breakup of the free negative ion TaF5(OH2)⁻ into TaF4(OH2) and F⁻ fragments by ωB97M-V//ωB97X-D3(BJ) (remark: not checked against measurements) → dissociation energy at 0 K 3.61 eV
cubic C (carbon) [Fd-3m], O_C-O_C pair, ground-state structure at each charge state q by r2SCAN → lowest principal value of the elastic dipole (positive if it expands the crystal) (charge +2, Fermi level at the valence band top) -0.9 eV, middle principal value of the elastic dipole (positive if it expands the crystal) (charge +2, Fermi level at the valence band top) -0.9 eV, highest principal value of the elastic dipole (positive if it expands the crystal) (charge +2, Fermi level at the valence band top) 27.3 eV
trivalent Si center back-bonded to two Si atoms and one O atom near the Si(001)/SiO2 interface, 1.2 Å into the Si from interface 1, total charge 0, reaction: Si• + H2 → Si-H + H by r2SCAN + transition-state theory with a kT/h prefactor (remark: one path at one site in one model; the released atom ends up bonded, not free; the same calculation in HSE06 missed its lab check) → log10 of the zero-point-corrected forward rate per second (at 125 °C) 4.0, log10 of the zero-point-corrected forward rate per second (at 400 °C) 7.9, log10 of the zero-point-corrected reverse rate per second (at 125 °C) -0.6, log10 of the zero-point-corrected reverse rate per second (at 400 °C) 5.1
bare TiN(100), reaction [C4H9S]* + Mo(NMe2)4 → NMe2* + [C4H9S]Mo(NMe2)3 (Mo(NMe2)4 = tetrakis(dimethylamido)molybdenum) at a full inhibitor layer of butanethiol (bound by BuSH → C4H9S* + ½ H2; 5.6 per nm²), 1.78 nm² cell, gas at 10 Pa by transition-state theory on r2SCAN+rVV10 (remark: not checked against measurements; from a constrained structure, not a true saddle; its electronic state is in doubt; the reference layer relaxed to a lower form; with estimated vibrations) → log10 of the prefactor of the reaction from the adsorbed state in s⁻¹ (250 °C) 8.0, log10 of the rate constant of the reaction from the adsorbed state in s⁻¹ (250 °C) -58.9
SiH2OH* on the Si-terminated hexagonal MoSi2(10-11) surface by rev-vdW-DF2 (remark: the surface itself rearranges; some starts fell apart, so it may be short-lived) → longest Si-H bond length within the adsorbate 1.67 Å
N solute at the (11-23)[1-100] STGB in hcp Ru, number of solute atoms per unit GB area = 1.21 nm⁻² by RPBE (remark: the same calculation in r2SCAN missed its lab check) → segregation energy from its most stable site in bulk Ru (negative if bound) (most stable site) -1.42 eV
gas-phase dissociative ionization e⁻ + RuCpCl(CO)2 → RuCp(CO)2 + Cl⁺ + 2 e⁻ by B2GP-PLYP-D3(BJ)//ωB97X-D3(BJ) (remark: not checked against measurements) → thermochemical threshold energy at 0 K 16.22 eV
organosilicate glass (SiCOH) with one methyl group to each Si (modelled as Si22C22O33H66), reaction Si-O + HCl → Si-Cl + H-O of one molecule with one Si-O bond, at one 1.63 Å bond picked as typical, with the attacked Si bonded to 3 O and 1 C, and the leaving O to 2 Si at an angle of 145° to the bond by rev-vdW-DF2 on r2SCAN+rVV10 geometries (remark: not checked against measurements; the glass is a bond-switching model) → energy of the molecule beside the bond before it reacts (relative to the free gas and the empty glass) -0.50 eV
amorphous SiO2 with 4.1 OH per nm², C atom (in a molecule with no bond to the surface; bonded to 2 H, C and Ru; one of 2 alike) of intact adsorbed (2,4-dimethylpentadienyl)(ethylcyclopentadienyl)ruthenium, coverage 0.69 per nm² by r2SCAN ΔSCF on r2SCAN+rVV10 geometries (remark: its lab check passed, but had no case like this; one small patch, and a learned potential made the glass; the surface is metastable, as it has a lower form) → core-level C 1s binding energy (from the vacuum level of the adsorbate-free surface, calibrated to one measured line) 289.23 eV
Pd at the Cu(111)/Ta2N(0001) coincidence interface (trigonal Ta2N, Ta-terminated), one solute per 0.72 nm² of interface, lattice-matched at 13:9 surface cells with a 13.9° twist, mismatch strain of -1.2% and -1.2% taken up by Ta2N by PBEsol (remark: not checked against measurements; an idealized interface, with no sites tried inside the Ta2N) → segregation energy from a substitutional site in bulk Cu (negative if bound) (most stable site) -0.08 eV
missing Rh atom in the fcc Rh(311) surface, larger simulation cell, 165 sites, ideal bulk termination by RPBE (remark: not checked against measurements) → formation energy (against the bulk) 0.42 eV
gaseous LaOBr, name: bromooxolanthanum by B2GP-PLYP-D3(BJ)//ωB97X-D3(BJ) (remark: not checked against measurements) → vertical ionization energy 9.28 eV, adiabatic ionization energy 9.06 eV, vertical electron affinity 1.00 eV, adiabatic electron affinity 1.06 eV, anion vertical detachment energy 1.11 eV
hydroxylated beta-Ga2O3 (010) surface with 5.8 terminal and 5.8 bridging OH groups per square nanometre, reaction O-H* + HfCl4 → O-HfCl3* + HCl (first ligand exchange), periodic surface cell, 1.37 nm² by RPBE//r2SCAN+rVV10 (remark: r2SCAN+rVV10 missed its lab check on barriers; a higher saddle may lie on the way) → activation barrier (from the adsorbed state) 1.56 eV, transition-state energy (relative to the separated reactants) 0.70 eV, reverse barrier (from the adsorbed products) 0.01 eV, overall barrier (largest rise from any state to a later one, desorption included) 1.56 eV
Mo atom adsorbed on free-standing defective graphene with a tetravacancy, one C and its first-neighbour shell being absent, as adsorbed by r2SCAN+rVV10 (remark: this method missed its lab check) → distance from the sheet's mid-plane 0.01 Å
scission of the Si-N bond of Si(NHSiH3)(OH)2-NHSiH3 (a Si3N4 model cluster) by OH⁻ in aqueous solution, extra explicit waters: 3, etchant: 1 M, mechanism: associative by ωB97M-V/SMD//B3LYP-D4 (remark: this method missed its lab check) → Gibbs energy of the product complex relative to the separated reactants (25 °C) -33.9 kJ/mol
the aqueous equilibrium [MoO3(OH)]⁻ + C2H4O3 ⇌ [MoO2(C2H2O3)(OH)(H2O)]⁻, ligand, in any protonation state: glycolate by ωB97M-V/SMD//B3LYP-D4 with 12 explicit outer waters plus a DLPNO-CCSD(T) correction found without them (remark: not checked against measurements, and ωB97M-V/SMD's mean absolute error on binding constants is 1.8 log units) → log10 of the equilibrium constant at 25 °C 5.3